With r²SCAN, we obtain for the gallium aluminum oxide Ga7AlO12 (P-1) a lattice vibrational free energy at 50 K of 75 meV per atom, a lattice vibrational free energy at 100 K of 75 meV per atom, a lattice vibrational free energy at 200 K of 68 meV per atom, a lattice vibrational free energy at 298 K of 54 meV per atom, a lattice vibrational free energy at 600 K of -21 meV per atom and a lattice vibrational free energy at 1000 K of -175 meV per atom.

With r²SCAN, we obtain for the zinc beryllium selenide ZnBeSe2 (Pmn21) a lattice vibrational free energy at 50 K of 42 meV per atom, a lattice vibrational free energy at 100 K of 39 meV per atom, a lattice vibrational free energy at 200 K of 24 meV per atom, a lattice vibrational free energy at 298 K of -2 meV per atom, a lattice vibrational free energy at 600 K of -120 meV per atom and a lattice vibrational free energy at 1000 K of -335 meV per atom.

With r²SCAN, we obtain for AgGeO6Te (C2/c) a lattice vibrational free energy at 50 K of 73 meV per atom, a lattice vibrational free energy at 100 K of 71 meV per atom, a lattice vibrational free energy at 200 K of 63 meV per atom, a lattice vibrational free energy at 298 K of 48 meV per atom, a lattice vibrational free energy at 600 K of -33 meV per atom and a lattice vibrational free energy at 1000 K of -195 meV per atom.

Calculations on AgC2N2H4S (P-1) with r2SCAN+rVV10 yield a lattice vibrational free energy at 50 K of 185 meV per atom, a lattice vibrational free energy at 100 K of 183 meV per atom, a lattice vibrational free energy at 200 K of 172 meV per atom, a lattice vibrational free energy at 298 K of 157 meV per atom, a lattice vibrational free energy at 600 K of 85 meV per atom and a lattice vibrational free energy at 1000 K of -49 meV per atom.